With r2SCAN+rVV10, we obtain for the reaction Mo(PhEt)2 → C16H19Mo* + H* (by C-H scission; Mo(PhEt)2 = bis(ethylbenzene)molybdenum) at a full inhibitor layer of butylphosphonic acid (bound by BuPO3H2 → PC4H10O3* + ½ H2; 5.9 per nm²), less one molecule per cell, on bare Mo(110) (1.54 nm² cell) (remark: not checked against measurements; a structure isn't fully relaxed; from a constrained structure, not a true saddle; the reference layer relaxed to a lower form) an apparent barrier (transition state vs. separated reactants) of 4.39 eV, an Ea from the adsorbed state of 4.96 eV and a TS energy on the inhibited surface relative to that on the uninhibited surface, each at its best site of 7.92 eV.

Calculations on the reaction O-H* + Ru(acac)2(CO)2 → O-Ru(acac)(CO)2* + Hacac (Ru(acac)2(CO)2 = bis(acetylacetonato)dicarbonylruthenium) at a full inhibitor layer of bis(dimethylamino)dimethylsilane (bound by SiMe2(NMe2)2 + H* → SiC4H12N* + C2H7N; 2.1 per nm²) on a-SiO2 slab with 4.1 surface OH per nm² (in-plane cell area 1.45 nm²) with HSE06-D3(BJ)//r2SCAN+rVV10 (remark: not checked against measurements; a structure isn't fully relaxed; one patch of a glass that a learned potential made; the slab has a lower form; the top may be a constrained point on the way into the layer) yield an apparent barrier (transition state vs. separated reactants) of 1.76 eV and a TS energy on the inhibited surface relative to that on the uninhibited surface, each at its best site of 2.16 eV.

Calculations on the reaction Ru(EtCp)2 → C14H17Ru* + H* (by C-H scission; Ru(EtCp)2 = bis(ethylcyclopentadienyl)ruthenium) at a full inhibitor layer of butanoic acid (bound by nPrCOOH → C4H7O2* + ½ H2; 6.3 per nm²) on clean Ru(0001) (in-plane cell area 1.57 nm²) with rev-vdW-DF2//r2SCAN+rVV10 (remark: not checked against measurements; a structure isn't fully relaxed; from a constrained structure, not a true saddle; the inhibitors move aside, over an unknown barrier) yield an apparent barrier (transition state vs. separated reactants) of 4.15 eV, an Ea from the adsorbed state of 4.64 eV and a TS energy on the inhibited surface relative to that on the uninhibited surface, each at its best site of 5.98 eV.

Calculations on the reaction [C6H5N]H* + AlMe3 → [C6H5N]AlMe2* + CH4 (AlMe3 = trimethylaluminium) at a full inhibitor layer of aniline (bound by aniline + OH* → C6H6N* + H2O; 4.5 per nm²), less one molecule per cell, on amorphous Al2O3 with 7.2 OH per nm² (1.11 nm² cell) with ωB97M-V//r2SCAN+rVV10 (remark: not checked against measurements; one patch of a glass that a learned potential made; the slab has a lower form) yield an apparent barrier (transition state vs. separated reactants) of 0.04 eV, an Ea from the adsorbed state of 1.14 eV, a ΔE_rxn (separated reactants → adsorbed products) of -1.34 eV and a reaction energy between isolated reactants and isolated products of -1.33 eV.

Calculations on the reaction [C4H9S]* + MoO2Cl2 → Cl* + [C4H9S]MoO2Cl at a full inhibitor layer of butanethiol (bound by BuSH → C4H9S* + H*; 0.8 per nm²) on amorphous HfO2 with no terminating surface groups (in-plane cell area 1.19 nm²) with r2SCAN+rVV10 (remark: not checked against measurements; an unconfirmed saddle; one patch of a glass that a learned potential made) yield an apparent barrier (transition state vs. separated reactants) of -1.17 eV and an Ea from the adsorbed state of 1.35 eV.

Calculations on the reaction [C2H2N3]* + Hf(NMe2)4 → NMe2* + [C2H2N3]Hf(NMe2)3 (Hf(NMe2)4 = tetrakis(dimethylamido)hafnium) at a full inhibitor layer of 1,2,4-triazole (bound by triazole + NH2* → C2H2N3* + NH3; 3.4 per nm²), less one molecule per cell, on amorphous Si3N4 with 4.3 NH2 and 4.3 NH per nm² (1.16 nm² cell) with rev-vdW-DF2//r2SCAN+rVV10 (remark: not checked against measurements; its edge-sharing tetrahedra may be unusually reactive; one patch of a glass that a learned potential made; the slab has a lower form) yield an apparent barrier (transition state vs. separated reactants) of 0.84 eV, an Ea from the adsorbed state of 1.91 eV, a ΔE_rxn (separated reactants → adsorbed products) of -1.43 eV and a reaction energy between isolated reactants and isolated products of -0.75 eV.

Calculations on the reaction [C2H5S]* + HfCl4 → Cl* + [C2H5S]HfCl3* at a full inhibitor layer of diethyl sulfide (bound by Et2S → C2H5S* + C2H5*; 2.7 per nm²) on bare W(110) (1.48 nm² cell) with optB88-vdW//r2SCAN+rVV10 (remark: not checked against measurements; an unconfirmed saddle) yield an apparent barrier (transition state vs. separated reactants) of -0.53 eV.

Calculations on the reaction Si-N + HF → Si-F + H-N of one molecule with one Si-N bond in a-SiN:H ([H] = 20 at.%, cell composition Si44N62H26) (mean of representative bonds, n = 3) with r2SCAN+rVV10 (remark: barely checked against measurements; the glass is a bond-switching model; probably about 0.2 eV too low, to judge by coupled cluster on molecules; many such bonds gave no path; at some sites the attacked bond doesn't fully break; at some sites a higher saddle may lie on the way) yield an energy of the activated complex relative to the free gas and the bare glass of 0.71 eV and an activation energy Ea from the lowest-energy pre-reaction state at the bond of 1.00 eV.

Calculations on the reaction [C4H4N]* + HfCl4 → Cl* + [C4H4N]HfCl3* at a full inhibitor layer of pyrrole (bound by pyrrole → C4H4N* + ½ H2; 4.0 per nm²) on clean Cu(111) (in-plane cell area 1.48 nm²) with r2SCAN+rVV10 (remark: not checked against measurements; an unconfirmed saddle) yield an apparent barrier (transition state vs. separated reactants) of -0.97 eV and an Ea from the adsorbed state of 0.24 eV.

With optB88-vdW//r2SCAN+rVV10, we obtain for the reaction Mo(PhEt)2 → C16H19Mo* + H* (by C-H scission, on the surface's metal atoms; Mo(PhEt)2 = bis(ethylbenzene)molybdenum) at a full inhibitor layer of butylphosphonic acid (bound by BuPO3H2 → PC4H10O3* + ½ H2; 5.6 per nm²) on TiN (100), bare (in-plane cell area 1.78 nm²) (remark: not checked against measurements; a surface atom is drawn up, over an unknown barrier; from a constrained structure, not a true saddle; its electronic state is in doubt) an apparent barrier (transition state vs. separated reactants) of 7.90 eV, an Ea from the adsorbed state of 8.63 eV and a TS energy on the inhibited surface relative to that on the uninhibited surface, each at its best site of 8.00 eV.